harmonic transition-state theory on r²SCAN+rVV10//rev-vdW-DF2 gives the reaction Ru(Me-amd)2* → Ru(Me-amd)* + Me-amd* on Ru(0001) (Me-amd: N,N'-dimethylacetamidinate) (remark: the same calculation in rev-vdW-DF2 missed its lab check on barriers) a lg(k_fwd/s⁻¹) at 200 °C of 8.1, a lg(k_fwd/s⁻¹) at 300 °C of 9.7, a lg(k_fwd/s⁻¹) at 400 °C of 10.8 and a log10 of the reverse rate constant in s⁻¹ at 300 °C, per site at unit coverages of 7.8.
harmonic transition-state theory on r²SCAN+rVV10//rev-vdW-DF2 predicts that the reaction MoO(Cp)* → MoO* + (Cp)* on Mo(111) (remark: the same calculation in rev-vdW-DF2 missed its lab check on barriers) has a lg(k_fwd/s⁻¹) at 200 °C of 7.1, a lg(k_fwd/s⁻¹) at 300 °C of 8.1, a lg(k_fwd/s⁻¹) at 400 °C of 8.9 and a log10 of the reverse rate constant in s⁻¹ at 300 °C, per site at unit coverages of 8.7.